First-principles data

KCrOCl4 (I4) by r2SCAN+U -> ρ 2.14 g cm⁻³
Sc3BN (Cmcm) by r2SCAN -> ρ 3.61 g cm⁻³, atomization energy per atom 5.63 eV/atom, DOS at the Fermi level 0.598 per eV per atom